Computed values

Task: estimate the r2SCAN+rVV10 result for a C atom (bonded to N and 3 C) of intact adsorbed Ta(NtBu)(NEt2)3 on adsorbate-free Mo(110) (coverage 0.65 per nm²).
Answer: C-N bond distance 1.49 Å, length of the C–C bond 1.54 Å and height above the topmost non-hydrogen atom of the adsorbate-free surface 3.2 Å

Task: estimate the HSE06 result for C on S's site next to N on S's site in 2H-MoS2 in P63/mmc (2H polytype, at the measured lattice, charge -1, C3v symmetry).
Answer: C-N bond distance at the defect site 1.529 Å

Task: estimate the r2SCAN+rVV10 result for a C atom (in C8H19N2Ta; bonded to N and 3 C) of the adsorbed product of the step O-H* + O-Ta(NtBu)(NEt2)2* → (O)2Ta(NtBu)(NEt2)* + HNEt2 (earlier: Ta(NtBu)(NEt2)3 binds at O-H and loses NEt2 as HNEt2) on amorphous InGaZnO4 bearing 6.9 OH groups per square nanometer (coverage 0.86 per nm²) (remark: one small patch, and a learned potential made the glass; the surface is metastable, as it has a lower form; the product may have lower forms).
Answer: C-N bond distance 1.43 Å, shortest C-C bond distance 1.53 Å, length of the longest carbon–carbon bond 1.54 Å and height above the topmost non-hydrogen atom of the adsorbate-free surface 2.8 Å

Task: estimate the r2SCAN result for the C-vacancy pair (C(B)–V(B)) in h-BN (at the measured lattice, charge -2, C1 symmetry).
Answer: length of the shortest C–N bond at the defect center 1.277 Å and total magnetic moment (spin contribution) 0 Bohr magnetons